DFT results

Crystal & Symmetry & System & Theory & Remark & Result \\
\hline
corundum-type Ga$_2$O$_3$ & - & As-on-O substitution ($\mathrm{As_{O}}$), charge -1 & r2SCAN meta-GGA & - & on-site force constant of As (softest direction) 13.8 eV/Å²; on-site force constant of As (intermediate direction) 27.1 eV/Å²; on-site force constant of As (stiffest direction) 34.4 eV/Å² \\
diamond (C) & - & As interstitial defect ($\mathrm{As_{i}}$), charge +2, 1 unpaired electron & DFT (PBEsol) & from a small supercell, whose images affect the defect strongly & on-site force constant of As (softest direction) 41.2 eV/Å²; on-site force constant of As (intermediate direction) 50.5 eV/Å²; on-site force constant of As (stiffest direction) 52.7 eV/Å² \\
4H-SiC & - & As-on-C substitution ($\mathrm{As_{C}}$), 4H polytype, hexagonal (h) C site, charge +1 & r2SCAN meta-GGA & - & on-site force constant of As (softest direction) 26.6 eV/Å²; on-site force constant of As (intermediate direction) 27.1 eV/Å²; on-site force constant of As (stiffest direction) 27.1 eV/Å² \\
c-In$_2$O$_3$ & - & As interstitial defect ($\mathrm{As_{i}}$), charge +3 & HSE06 hybrid DFT & rough, as an atom is too loosely held to be harmonic & on-site force constant of As (softest direction) 26.1 eV/Å²; on-site force constant of As (intermediate direction) 26.1 eV/Å²; on-site force constant of As (stiffest direction) 30.7 eV/Å² \\
zinc-blende InP & - & As-on-P substitution ($\mathrm{As_{P}}$), neutral & r2SCAN meta-GGA & - & on-site force constant of As (in any direction) 10.3 eV/Å² \\
ZB GaAs & - & - & HSE06 hybrid DFT & - & on-site force constant of As (in any direction) 11.9 eV/Å² \\
zinc-blende InAs & F$\bar{4}$3m, cubic & - & DFT (PBEsol) & the host's gap nearly or wholly closes in this functional & on-site force constant of As (in any direction) 9.1 eV/Å² \\
wurtzite BeO & - & As-on-O substitution ($\mathrm{As_{O}}$), charge -1 & r2SCAN meta-GGA & - & on-site force constant of As (in any direction) 29.6 eV/Å² \\
wurtzite AlN & P63mc & interstitial As, charge -1 & HSE06 hybrid DFT & rough, as a distortion around the defect is nearly unstable & on-site force constant of As (softest direction) 6.5 eV/Å²; on-site force constant of As (intermediate direction) 27.4 eV/Å²; on-site force constant of As (stiffest direction) 34.4 eV/Å² \\